Computed values

Crystal  System  Functional  Remark  NQCC C_Q for Ga-71 [MHz]
a-InGaZnO4 (cooling rate 270 K/ps)  Ga atom (bonded to 4 O; 3.47 Å from the defect) at an O vacancy (charge +2; the missing O was bonded to 2 In and 1 Ga; nearest metals Ga at 1.9 Å, In at 2.4 Å, In at 2.6 Å, Ga at 3.5 Å and Ga at 3.5 Å)  LAK on r2SCAN geometries  such values missed their lab check; a learned potential made the glass; the sign means little, as η is near 1  16.4